Relaxed structures from a DFT study of Mn on Mo's site beside an adatom of H in free-standing monolayer 2H-MoTe2

They can include metastable forms and reference structures, such as a clean host or a free molecule. Learned potentials proposed many of the starting structures, and made any amorphous part.

A slab (HMnMo35Te72, charge -2, net moment 4 μB), relaxed in rev-vdW-DF2:
109
Lattice="21.2289 0 0 -10.6145 18.3848 0 0 0 20" pbc="T T F"
Te 3.543 2.046 7.492
Te 7.091 2.037 7.503
Te 10.629 2.038 7.524
Te -0.008 2.159 7.465
Te 5.309 5.122 7.503
Te 8.854 5.112 7.525
Te 12.396 5.103 7.539
Te -1.781 5.153 7.497
Te 1.775 5.167 7.466
Te -3.542 8.181 7.53
Te -0.004 8.19 7.524
Te 3.538 8.194 7.514
Te 7.08 8.186 7.524
Te 10.616 8.184 7.539
Te 14.155 8.173 7.541
Te -5.3 11.227 7.53
Te -1.765 11.237 7.523
Te 1.765 11.245 7.521
Te 5.294 11.24 7.53
Te -7.041 14.265 7.496
Te -3.523 14.286 7.525
Te 0.006 14.291 7.521
Te 7.054 14.304 7.548
Te -8.748 17.298 7.465
Te -5.251 17.339 7.466
Te 1.766 17.35 7.53
Te 5.3 17.342 7.549
Te -1.749 17.352 7.514
Te 14.17 2.019 7.573
Te 17.693 1.997 7.587
Te 15.933 5.096 7.552
Te 8.834 11.263 7.573
Te 12.38 11.251 7.552
Te 3.547 14.305 7.581
Te 10.577 14.326 7.588
Te 8.953 17.426 7.9
Mn 0.459 0.264 9.185
Mo 5.318 3.07 9.294
Mo 8.851 3.058 9.321
Mo 12.378 3.059 9.347
Mo -1.805 3.17 9.329
Mo 1.801 3.166 9.278
Mo 0.006 6.139 9.318
Mo 7.073 6.137 9.321
Mo 10.621 6.133 9.338
Mo 14.159 6.132 9.348
Mo -3.521 6.156 9.346
Mo 3.529 6.151 9.311
Mo -5.3 9.196 9.346
Mo -1.774 9.206 9.336
Mo 1.768 9.209 9.329
Mo 5.302 9.195 9.335
Mo 8.838 9.191 9.347
Mo 12.39 9.197 9.348
Mo -3.529 12.246 9.336
Mo -7.043 12.259 9.346
Mo -0.002 12.256 9.338
Mo -8.769 15.237 9.329
Mo -5.295 15.32 9.318
Mo -1.755 15.311 9.329
Mo -6.97 18.361 9.278
Mo -3.523 18.365 9.311
Mo 0 18.379 9.335
Mo 15.935 3.07 9.371
Mo 3.521 12.23 9.352
Mo 7.013 12.261 9.367
Mo 10.626 12.266 9.371
Mo 1.737 15.32 9.352
Mo 5.316 15.326 9.397
Mo 3.51 18.328 9.367
Mo 8.744 15.168 9.451
Mo 6.894 18.376 9.451
Te 0.017 2.049 11.046
Te -8.83 17.375 11.046
Te 3.531 2.039 11.071
Te 7.066 2.038 11.113
Te 10.604 2.04 11.144
Te 1.777 5.125 11.138
Te 5.298 5.101 11.113
Te 8.839 5.103 11.128
Te 12.385 5.106 11.15
Te 0.003 8.175 11.13
Te 3.53 8.168 11.134
Te 7.068 8.164 11.144
Te 10.614 8.174 11.149
Te -3.533 14.3 11.13
Te -5.286 17.361 11.138
Te -1.775 17.358 11.135
Te 14.149 2.03 11.151
Te 17.716 2.08 11.181
Te -1.751 5.148 11.166
Te 15.933 5.122 11.158
Te -3.532 8.185 11.156
Te 14.158 8.174 11.154
Te -5.292 11.234 11.156
Te -1.767 11.236 11.15
Te 1.751 11.227 11.157
Te 5.275 11.205 11.17
Te 8.833 11.239 11.151
Te 12.402 11.238 11.158
Te -7.031 14.294 11.167
Te -0.016 14.288 11.157
Te 3.506 14.281 11.154
Te 10.659 14.305 11.179
Te 8.766 17.318 11.185
Te 1.727 17.351 11.171
Te 6.999 14.221 11.257
Te 5.201 17.336 11.256
H 7.829 16.772 12.535
